First-principles data

[r²SCAN] tetragonal niobium arsenide [I41md], freestanding [100]-oriented nanowire, 1.65 nm in diameter,, 42 atoms/cell, cell formula Nb21As21 (remark: partly reconstructed from the ideal cut; magnetic here, unlike the bulk, perhaps spuriously; its moments gain little, and may vanish with more k-points): largest atomic moment, m_max = 0.69 Bohr magnetons, min. on-site moment μ_min (negative if antiparallel to μ_max) = -0.18 Bohr magnetons, signed sum of atomic magnetic moments in the 42-atom cell = 0.63 Bohr magnetons
[r²SCAN] hexagonal titanium [P63/mmc], substrate-free layer, 3.94 nm thick, parallel to the (0001) plane, number of atomic layers N = 17 (remark: magnetic here, unlike the bulk, perhaps spuriously; functionals differ widely on its moments): largest atomic moment, m_max = 0.92 Bohr magnetons, min. on-site moment μ_min (negative if antiparallel to μ_max) = -0.28 Bohr magnetons, signed sum of atomic magnetic moments in the 17-atom cell = 1.40 Bohr magnetons